r²SCAN run on RuIr (P4/mmm), (110) surface, 5.7 Å film finished: work function = 5.18 eV
PBE run on HfPdSi (Pnma) finished: formation energy = -0.95 eV atom⁻¹
WC run on thallium bismuth telluride (TlBiTe₂) (R3̄m, No. 166), (101̄0) face, 7.9-Å-thick slab finished: E_vac − E_VBM = 4.52 eV
LDA run on antimony telluride (Sb₂Te₃) (R3̄m, No. 166), 2D slab, 3-layer slab finished: E_vac − E_VBM = 4.89 eV
HSE06@PBE run on Janus SnSSe, 2D slab, 4-layer slab (remark: doubtful) finished: E_vac − E_VBM = 5.91 eV
PBE+D3(BJ) run on NbHf₃S₈ (P2/m, No. 10), neutral Hf vacancy (site 1 of 3), 24-atom cell, chemical potentials of the pure elements finished: ΔEf = 8.81 eV
PBE run on yttrium orthoaluminate (YAlO₃) (R3̄c, No. 167), (112̄0) face, 5.3-Å-thick slab finished: E_vac − E_VBM = 6.23 eV
PBEsol run on (112̄0) AlInSb₂ surface (P3m1, No. 156), 11.2-Å-thick slab finished: electron affinity = 3.98 eV
PBE run on (101̄0) TiHf₂CN₂ surface (P3̄m1, No. 164), 8.3-Å-thick slab finished: average nearest-neighbor distance = 2.079 Å, z_max − z_min of the slab's atomic positions = 7.029 Å, minimum distance between any two atoms = 1.923 Å
AM05 run on (010) NbTaHf₂C₄ surface (C2/m, No. 12), 6.4-Å-thick slab finished: work function = 3.41 eV
PBE run on LaY (P63/mmc), (10-10) surface, 6.4 Å film finished: average nearest-neighbor distance = 3.451 Å, z_max − z_min of the slab's atomic positions = 5.165 Å, minimum distance between any two atoms = 3.406 Å
optB86b-vdW run on SnGeSb₄Te₈ (P2/m, No. 10), 2D slab, 1-layer slab finished: E_vac − E_VBM = 4.90 eV
r²SCAN+D3(BJ) run on GeAsSe (Pnna, No. 52), 2D slab, 1-layer slab finished: energy of cleavage = 0.30 J/m²
PBEsol run on (112̄0) GaScN₂ surface (P3m1, No. 156), 6.8-Å-thick slab finished: electron affinity = 2.54 eV
rev-vdW-DF2 run on GeSb2Se2Te2 (R3m), sheet, 2 layers (remark: doubtful) finished: electron affinity = 4.89 eV
PBE+D4 run on (110) zinc-blende aluminum arsenide surface, 16.2-Å-thick slab finished: electron affinity = 4.35 eV; vs experiment: AlAs (F-43m): electron affinity = 3.5 eV (300 K)